Simulation summary

Task: estimate the r2SCAN+rVV10 result for the reaction O-GaMe2* → O-Ga(CH2)* + CH4 (hydrogen transfer between ligands; following O-H* + GaMe3 → O-GaMe2* + CH4; the grafted Ga is bonded to one O and one OH of the surface) on α-cristobalite SiO₂(101) with 4.9 single Si-OH groups per nm² (1.63 nm² supercell) (remark: not checked against measurements; a lower path may exist; other bonds change too).
Answer: reverse barrier (from the adsorbed products) 4.16 eV

Task: estimate the HSE06-D3(BJ)//r2SCAN+rVV10 result for the reaction SiH3* + H* → SiH2* + H2(g) (elimination from an adsorbed fragment; the group's H leaves with the other site's H) at the two atoms of one dimer (Si-SiH3 and Si-H) on Si(001)-(2×1) with all other surface sites capped by H (2.36 nm² supercell) (remark: not checked against measurements; the path's product lies well above the lowest).
Answer: reverse barrier (from the adsorbed products) 0.08 eV